With r²SCAN, we obtain for Co3Fe2Ir2 (C2/m) a resistivity times mean free path along worst axis of 12.6 ×10⁻¹⁶ Ω m² and a spin polarisation of current of 15 %. Calculations on ScSiY (I4/mmm) with r²SCAN yield a bulk modulus of 77 GPa. Calculations on Mg3SrZn2 (P6/mmm) with r²SCAN yield a states at the Fermi level of 0.44 per eV per atom. Calculations on InY5 (Cm) with r²SCAN yield a plasma frequency of 1.31 eV, a rms Fermi velocity of 1.99 ×10⁵ m/s, a resistivity times mean free path of 65.6 ×10⁻¹⁶ Ω m², a lowest plasma frequency of 0.78 eV, a highest plasma frequency of 1.85 eV and a resistivity times mean free path along best axis of 37.5 ×10⁻¹⁶ Ω m². Calculations on I5MnNa2 (Cm) with HSE06 yield a calculated least direct gap of 0.39 eV. With r²SCAN, we obtain for In3Pd4Zn (P4/mmm) a width of hyperbolic range of 0.00 eV and a mean interband ε2 from 800 to 2500 nm of 16. Calculations on Au4Ba2Ge3Si (P-4m2) with r²SCAN yield an absorption of a small sphere in water (400 to 700 nm) of 20 μm²/μm³ and an absorption of a small sphere in water (700 to 1350 nm) of 7.0 μm²/μm³. Calculations on Rb2CeNp2S6 (C2/m) with r2SCAN+rVV10 yield a site moments (Ce) of 0.64 μB and a site moments (Np) of 3.45 μB. With r²SCAN, we obtain for TiFeCo2Ir2Al2 (P-4m2) a field gradient Vzz (Ti) of -0.15 ×10²¹ V/m², a field gradient's asymmetry (Ti) of 0.00, a quadrupole coupling size (Ti) of 0.913 MHz, a highest NQR line (Ti) of 0.196 MHz, a field gradient Vzz (Fe) of 0.15 ×10²¹ V/m² and a field gradient's asymmetry (Fe) of 0.00. With r2SCAN+rVV10, we obtain for C14H13BrN2PdS (P-1) an electron density of states mass of 9.2 m_e, an effective density of conduction states at 300 K of 7e+20 per cm³, a distance to the next conduction band of 0.07 eV, a hole mass of 6.7 m_e, a hole density of states mass of 6.5 m_e and an effective density of valence states at 300 K of 4.2e+20 per cm³. Calculations on AgCeCl6K (P-31c) with HSE06 yield a calculated band gap of 2.08 eV. With r²SCAN, we obtain for TiRuSi (Pnma) an electrons per atom (filled shells, Ti 3d) of 2.8, a band centre from the Fermi level (filled shells, Ti 3d) of -2.01 eV, an electrons per atom (filled shells, Ru 4d) of 7.5, a band centre from the Fermi level (filled shells, Ru 4d) of -2.88 eV, an electrons per atom (filled shells, Si 3p) of 2.9 and a band centre from the Fermi level (filled shells, Si 3p) of -3.72 eV.